Computed values

At the r²SCAN level, an O atom (bonded to 1 In and 2 Ga; 3.56 Å from the defect) at an O vacancy (charge +2; the missing O was bonded to 3 Ga; nearest metals Ga at 2.1 Å, Ga at 2.4 Å, Ga at 3.0 Å, Ga at 3.1 Å and Ga at 3.6 Å) in In-Ga-O in the amorphous phase (In:Ga at. ratio 1:5) (remark: such values missed their lab check; a learned potential made the glass; includes a lasting rearrangement of the glass; the sign means little, as η is near 1) shows a quadrupole coupling C_Q of ¹⁷O of -4.70 MHz and a field-gradient asymmetry η of 1.
According to LAK on r²SCAN geometries, an O atom (bonded to 2 In and 1 Zn; 3.98 Å from the defect) at an O vacancy holding one H (charge +1; as H on metal; the missing O was bonded to 2 In and 2 Zn; nearest metals Zn at 2.0 Å, In at 2.1 Å, In at 2.4 Å, Zn at 2.5 Å and Zn at 3.5 Å) in amorphous In-Ga-Zn oxide (In:Ga:Zn = 2:1:3) (remark: such values missed their lab check; a learned potential made the glass) has a quadrupole coupling C_Q of ¹⁷O of 3.93 MHz.
At the HSE06 on r²SCAN geometries level, an O atom (bonded to 1 In, 1 Ga and 1 Zn; 2.97 Å from the defect) at an O vacancy holding one H (charge -1; as H on metal; the missing O was bonded to 2 In, 1 Ga and 1 Zn; nearest metals Ga at 2.1 Å, In at 2.2 Å, Zn at 2.2 Å, In at 2.4 Å and Zn at 3.2 Å) in amorphous indium gallium zinc oxide with an atomic ratio of In:Ga:Zn = 1:3:2 (remark: such values missed their lab check; a learned potential made the glass; it may ionize in a larger cell; metals trap two of the electrons, and in HSE06 such forms are almost never as stable as charge +1) shows a quadrupole coupling C_Q of ¹⁷O of 4.65 MHz.
According to HSE06 on r²SCAN geometries, an O atom (bonded to 3 Ga; 2.38 Å from the defect) at an O vacancy (charge 0; the missing O was bonded to 3 Ga and 1 Zn; nearest metals Ga at 1.4 Å, Ga at 1.8 Å, Ga at 2.4 Å, Zn at 2.5 Å and Ga at 3.7 Å) in amorphous indium gallium zinc oxide with an atomic ratio of In:Ga:Zn = 1:4:1 (remark: such values missed their lab check; a learned potential made the glass) has a quadrupole coupling C_Q of ¹⁷O of -6.29 MHz.
At the r²SCAN level, an O atom (bonded to 2 In, 1 Ga and 1 Zn; to 1 In, 1 Ga and 1 Zn without the defect; 3.74 Å from the defect) at an O vacancy (charge +2; the missing O was bonded to 2 In, 1 Ga and 1 Zn; nearest metals Ga at 1.6 Å, Zn at 2.1 Å, In at 2.6 Å, In at 2.8 Å and Zn at 3.4 Å) in amorphous In-Ga-Zn oxide (In:Ga:Zn = 2:1:2) (remark: such values missed their lab check; a learned potential made the glass) shows a quadrupole coupling C_Q of ¹⁷O of 2.91 MHz and a field-gradient asymmetry η of 0.77.
At the LAK on r²SCAN geometries level, an O atom (neighbours Ga at 1.86 Å (which has 4 O), Ga at 1.87 Å (5 O), In at 2.17 Å (6 O); 2.9 Å from the defect) at an O vacancy holding one H (charge +1; as H on metal; the missing O was bonded to 1 In, 1 Ga and 1 Zn; nearest metals Zn at 1.8 Å, In at 2.0 Å, Ga at 2.5 Å, Ga at 3.3 Å and In at 3.7 Å) in amorphous InGaZnO4 quenched at 3 K/ps (remark: such values missed their lab check; a learned potential made the glass; the sign means little, as η is near 1) shows a quadrupole coupling C_Q of ¹⁷O of -3.92 MHz and a field-gradient asymmetry η of 0.92.
According to LAK on r²SCAN geometries, an O atom (bonded to 3 In and 1 Ga; to 2 In and 1 Ga without the defect; 2.96 Å from the defect) at interstitial H (charge -1; as H on metal; nearest metals Ga at 1.8 Å, In at 1.9 Å, In at 3.0 Å, In at 3.6 Å and In at 3.7 Å) in In-Ga-O in the amorphous phase (In:Ga at. ratio 1:1) (remark: such values missed their lab check; a learned potential made the glass; usually not the lowest form at this charge; includes a lasting rearrangement of the glass) has a quadrupole coupling C_Q of ¹⁷O of 2.85 MHz.
At the HSE06 on r²SCAN geometries level, an O atom (bonded to 3 Ga; 2.68 Å from the defect) at an O vacancy holding one H (charge -1; as H on metal; the missing O was bonded to 1 Ga and 3 Zn; nearest metals Zn at 1.8 Å, Zn at 1.9 Å, Zn at 1.9 Å, Ga at 2.3 Å and Zn at 3.2 Å) in Ga-Zn-O in the amorphous phase (Ga:Zn at. ratio 1:2) (remark: such values missed their lab check; a learned potential made the glass; metals trap two of the electrons, and in HSE06 such forms are almost never as stable as charge +1) shows a quadrupole coupling C_Q of ¹⁷O of 5.88 MHz.
At the LAK on r²SCAN geometries level, an O atom (bonded to 4 Ga at 1.87 to 2.22 Å) in Ga2O3 in the amorphous phase (defect-free, melt-quenched sample 8) (remark: such values missed their lab check; a learned potential made the glass) shows a quadrupole coupling C_Q of ¹⁷O of 3.97 MHz.
At the HSE06 on r²SCAN geometries level, an O atom (bonded to 3 Ga; 2.35 Å from the defect) at interstitial H (charge -1; as a hydroxyl; nearest metals Ga at 2.4 Å, Ga at 2.5 Å, Ga at 2.6 Å, Ga at 3.1 Å and Ga at 3.2 Å) in Ga-Zn-O in the amorphous phase (Ga:Zn at. ratio 5:1) (remark: such values missed their lab check; a learned potential made the glass; metals trap two of the electrons; includes a lasting rearrangement of the glass) shows a quadrupole coupling C_Q of ¹⁷O of 6.00 MHz.
At the LAK on r²SCAN geometries level, an O atom (bonded to 1 In, 1 Ga and 1 Zn at 1.84 to 2.07 Å) in amorphous indium gallium zinc oxide with an atomic ratio of In:Ga:Zn = 2:3:1 (defect-free, melt-quenched sample 4) (remark: such values missed their lab check; a learned potential made the glass) shows a quadrupole coupling C_Q of ¹⁷O of 4.85 MHz.
According to HSE06 on r²SCAN geometries, an O atom (bonded to 2 In, 1 Ga and 1 Zn; 3.43 Å from the defect) at an O vacancy holding two H (charge +2; as one H on metal and a hydroxyl; the missing O was bonded to 4 In; nearest metals In at 2.1 Å, In at 2.3 Å, In at 2.3 Å, In at 2.6 Å and Ga at 3.5 Å) in amorphous indium gallium zinc oxide with an atomic ratio of In:Ga:Zn = 3:1:2 (remark: such values missed their lab check; a learned potential made the glass) has a quadrupole coupling C_Q of ¹⁷O of 2.51 MHz.